layered hexagonal aluminum nitride (112̄0) surface, film thickness 16.5 Å by DFT-PBEsol => E_surf 2.15 J m⁻²
ordered Ge₀.₅Si₀.₅O₂ (010) surface in P2₁/c, film thickness 8.6 Å by DFT-PBEsol => E_surf 1.13 J m⁻²
WMo2Si6 in C222, (001) surface, 6.6 Å film by DFT-PBEsol => work function Φ 4.31 eV
Sn₂GeSiO₈ in I4̄ by DFT-PBEsol => mass density 6.395 g cm⁻³, mean NN distance 1.787 Å, unit cell dimension a 4.757 Å, c-axis lattice parameter 10.70 Å, average nearest-neighbor distance around Sn (CN = 8) 2.199 Å